Computed values

Interstitial S in AlSiCN (space group P3m1) was studied in the study of a defect (r2SCAN, against HSE06's band edges), where its mid-gap defect formation energy in the most favourable chemical-potential limit equals 7.07 eV and its ΔE_f of the interstitial (E_F at mid-gap, μ of the pure element) equals 5.97 eV.
Cu2HgGeTeS3 (space group Cm) was studied in DFT-HSE06, where its calculated band gap equals 0.88 eV.
Within r2SCAN+rVV10, monoclinic Ba₂Y₃S₆ (space group No. 12) is found to have a heat of formation of -2.43 eV atom⁻¹.
monoclinic CuTi₂O₅ (space group No. 15) was studied in r2SCAN+U, where its density equals 4.68 g/cm3 and its decomposition energy (negative if stable) equals 57 meV/atom.